{"formula": "CaOs2O6", "sg": "P-31m", "xc": "r²SCAN", "volumetric mass density [g/cm³]": 7.35, "energy of cohesion [eV atom⁻¹]": 5.54}
{"formula": "Mn3Se2Br2", "sg": "Imma", "xc": "r²SCAN+rVV10", "site magnetic moment (max.) [Bohr magnetons]": 4.39, "magnetisation μ0M [T]": 0.34, "FM stabilisation energy against the most favourable competing order [meV per magnetic atom]": -87.2}
{"formula": "Ag₇Al₃Li₂", "sg": "I4/mmm", "xc": "r²SCAN", "bulk modulus B0 [GPa]": 90}
{"formula": "PbMnO4", "sg": "I41md", "xc": "r²SCAN+U", "volumetric mass density [g/cm³]": 7.79, "energy above the lowest-energy combination of other phases [meV/atom]": 123}
{"formula": "Cl₄MnZn", "sg": "Cmcm", "xc": "r²SCAN+U+rVV10", "V/N [Å3/atom]": 22.6}
{"formula": "AgCl₂Cs", "sg": "Pna2₁", "xc": "r²SCAN", "magnetic moment [Bohr magnetons per atom]": 0.00}
{"formula": "Al₂Si₂Y", "sg": "P-3m1", "xc": "r²SCAN", "volumetric mass density [g/cm³]": 3.30, "energy above the lowest-energy combination of other phases [meV/atom]": -12, "energy of cohesion [eV atom⁻¹]": 4.54, "total DOS at the Fermi energy [per eV per atom]": 0.31}
{"formula": "Lu₄Tl₃Zr", "sg": "I4/mcm", "xc": "r²SCAN", "bulk modulus B0 [GPa]": 73}
{"formula": "O₈Se₃Te", "sg": "Pm", "xc": "r²SCAN", "magnetic moment [Bohr magnetons per atom]": 0.00}
{"formula": "As₂S₂Sc₃Ti", "sg": "P4/mmm", "xc": "r²SCAN", "modulus of rigidity [GPa]": 62, "Young modulus [GPa]": 153}
{"formula": "Bi2Te3", "sg": "Fddd", "xc": "GGA-PBE", "E_form [eV atom⁻¹]": -0.08, "measured": "Bi2Te3 (R-3m): formation enthalpy = -77.4 kJ/mol (298 K)"}
{"formula": "CuScSnSe3", "sg": "Ama2", "xc": "r²SCAN", "computed direct band gap [eV]": 1.32}
{"formula": "EuMg", "sg": "Pm-3m", "xc": "r²SCAN", "V/N [Å3/atom]": 32.5}
{"formula": "dawsonite-type NaGa(CO₃)(OH)₂", "xc": "HSE", "computed energy gap [eV]": 6.22}
{"formula": "NaHP2O6", "sg": "Cc", "xc": "PET-MAD, harmonic (on a structure that the potential relaxed and DFT didn't)", "lowest zone-center optical phonon frequency (MLIP, imaginary shown as negative) [cm^-1]": -396, "MLIP highest zone-center phonon frequency without the non-analytical correction [cm^-1]": 1616, "lowest cell-doubling zone-boundary phonon frequency (MLIP, imaginary modes shown as negative) [cm^-1]": -441, "frequency of the most unstable phonon mode with a machine-learned interatomic potential (negative, or 0 if all modes are stable) [cm^-1]": -441, "MLIP maximum phonon frequency [cm^-1]": 1659}
{"formula": "HfO₆Te₂", "sg": "P2₁/c", "xc": "GGA-PBE", "volumetric mass density [g/cm³]": 5.10, "energy above the lowest-energy combination of other phases [meV/atom]": 13, "energy of cohesion [eV atom⁻¹]": 5.15}